{"compound": "scandium aluminate (ScAlO₃)", "space_group": "R32, #155", "system": "substitutional Mg impurity at the Al site (Mg_Al), 25% Mg", "method": "DFT-LDA", "remark": "doubtful", "total magnetic moment per cell [Bohr magnetons]": 0.003, "highest spin moment of any atom [Bohr magnetons]": 0.001}
{"compound": "chalcopyrite lithium indium telluride", "system": "substitutional Ni impurity at the Li site (Ni_Li), 1 in 8", "method": "PBEsol0", "total magnetic moment per cell [Bohr magnetons]": 1, "highest spin moment of any atom [Bohr magnetons]": 0.927}
{"compound": "Li₂PdP₂O₇", "space_group": "Imma, #74", "system": "substitutional N impurity at the O site (N_O) (site 2 of 3), 1 in 14", "method": "GGA-PBE", "remark": "doubtful", "total magnetic moment per cell [Bohr magnetons]": 0.333, "highest spin moment of any atom [Bohr magnetons]": 0.101}
{"compound": "Cs₂Al₂As₂O₇", "space_group": "C2, #5", "system": "substitutional N impurity at the O site (N_O) (site 2 of 3), 1 in 14", "method": "PBEsol+D3", "total magnetic moment per cell [Bohr magnetons]": 1, "highest spin moment of any atom [Bohr magnetons]": 0.750}
{"compound": "titanium nitride fluoride (TiNF)", "space_group": "I4₁md, #109", "system": "substitutional In impurity at the Ti site (In_Ti), 1 in 10", "method": "GGA-PBEsol", "total magnetic moment per cell [Bohr magnetons]": 1, "highest spin moment of any atom [Bohr magnetons]": 0.223}
{"compound": "MgZnO₂", "space_group": "P3m1, #156", "system": "substitutional Fe impurity at the Zn site (Fe_Zn) (site 1 of 2), 1 in 8", "method": "GGA-PBEsol", "remark": "doubtful: the moment doesn't fit the electron count, so bands are partly filled on this k-mesh", "total magnetic moment per cell [Bohr magnetons]": 4.17, "highest spin moment of any atom [Bohr magnetons]": 3.561}
{"compound": "InAl₃N₄", "space_group": "Cm, #8", "system": "neutral Al vacancy defect (Vac_Al) (site 1 of 3), 32-atom cell", "method": "GGA-PBE", "remark": "doubtful: the moment doesn't fit the electron count, so bands are partly filled on this k-mesh", "total magnetic moment per cell [Bohr magnetons]": 2.07, "highest spin moment of any atom [Bohr magnetons]": 0.630}
{"compound": "PZT 50/50 (Pb₂ZrTiO₆)", "space_group": "Pmm2, #25", "system": "substitutional P impurity at the O site (P_O) (next to 2 Zr), 8.33% P", "method": "MS2", "remark": "doubtful", "total magnetic moment per cell [Bohr magnetons]": 0.998}
{"compound": "silica (SiO₂)", "space_group": "P6₃22, #182", "system": "substitutional Ag impurity at the Si site (Ag_Si), 1 in 12", "method": "DFT-LDA", "total magnetic moment per cell [Bohr magnetons]": 3}
{"compound": "WSeTe", "space_group": "P3m1", "system": "Bi substituting for Te (site 4 of 4), 8.33% Bi", "method": "GGA-PBE", "remark": "doubtful", "total magnetic moment per cell [Bohr magnetons]": 0.000, "highest spin moment of any atom [Bohr magnetons]": 0.000}
{"compound": "InAl5N6", "space_group": "P3m1", "system": "Ge substituting for Al (site 1 of 5), 20% Ge", "method": "HSE06+D3(BJ)", "remark": "doubtful", "total magnetic moment per cell [Bohr magnetons]": 0.040, "highest spin moment of any atom [Bohr magnetons]": 0.015}
{"compound": "LiBa₃Ru₂O₉", "space_group": "P6₃/mmc, #194", "system": "neutral interstitial O (Oᵢ), 30-atom cell", "method": "r2SCAN meta-GGA", "remark": "not the ground state", "total magnetic moment per cell [Bohr magnetons]": 8.048, "highest spin moment of any atom [Bohr magnetons]": 1.210}
{"compound": "HfTi₃O₈", "space_group": "Cmmm, #65", "system": "substitutional N impurity at the O site (N_O) (site 2 of 3), 12.5% N", "method": "LAK", "total magnetic moment per cell [Bohr magnetons]": 1, "highest spin moment of any atom [Bohr magnetons]": 0.558}
{"compound": "MgCdTe2", "space_group": "P-4m2", "system": "In substituting for Cd, 12.5% In", "method": "GGA-PBE", "remark": "doubtful: the moment doesn't fit the electron count, so bands are partly filled on this k-mesh", "total magnetic moment per cell [Bohr magnetons]": 0.894, "highest spin moment of any atom [Bohr magnetons]": 0.142}
{"compound": "CuPt-ordered InAlP₂", "space_group": "R3m, #160", "system": "substitutional Ge impurity at the P site (Ge_P) (next to 1 Al and 3 In), under -2.4% of biaxial strain in the (0001) plane ({111} on the underlying cubic axes), 25% Ge", "method": "GGA-PBEsol", "remark": "doubtful", "total magnetic moment per cell [Bohr magnetons]": 0.306, "highest spin moment of any atom [Bohr magnetons]": 0.115}
{"compound": "aluminum nitride (AlN)", "system": "substitutional Pb impurity at the Al site (Pb_Al), under +1% of biaxial strain in the (0001) plane, 2.78% Pb", "method": "PBE+rVV10L", "total magnetic moment per cell [Bohr magnetons]": 0.990, "highest spin moment of any atom [Bohr magnetons]": 0.158}